DFT results

Q: What does hybrid DFT (HSE06) give for the Y₂CoAl (110) surface [P4/mmm, tetragonal] (9.6 Å film)?
A: The density of states within about 0.2 eV of the Fermi level is 0.455 states/eV per atom, the spin polarisation near the Fermi level is -19.65 % and the largest spin moment on one atom is 1.853 μB.

Task: estimate the HISS result for Y₃Pd₁₂Bi [P4/mmm, tetragonal].
Answer: density of states within about 0.4 eV of the Fermi level 0.213 states/eV per atom

Q: What does r²SCAN+D3(BJ) give for ZrNiBi [Cmcm]?
A: The volume is 22 Å³/atom.

Task: estimate the DFT (r2SCAN) result for the neutral Zn vacancy (14-fold site) in RhAu₂Zn₃ [P4/mmm, tetragonal] (24-atom cell, from the pure elements).
Answer: defect formation energy 0.7 eV

In the lab, bulk HfPd2Al (L2_1, Fm-3m) shows a band gap of 0 eV (a metal, no gap).
Q: What does DFT (r2SCAN) give for the (110) surface of Heusler HfPd2Al [Fm-3m] (6.7 Å film)?
A: The calculated band gap is 0.0 eV.

Task: estimate the DFT (LDA) result for CaCu₂GaGe [Imm2, orthorhombic].
Answer: density of states within about 0.2 eV of the Fermi level 0.393 states/eV per atom

Q: What does MS-B86bl give for a neutral Ag vacancy in Sc2Zr2Ag [I4/mmm] (25-atom cell, from the pure elements) (remark: doubtful: it includes the strain energy of another functional's geometry)?
A: The defect formation energy is 1.4 eV.

Task: estimate the hybrid DFT (HSE06) result for the (110) surface of LaZnAl [C2/m] (15.8 Å film).
Answer: work function 3.1 eV